DFT results

cesium hexafluoroosmate(V) (CsOsF₆) (R3̄m) by B1WC → net magnetization 0.38 μ_B/atom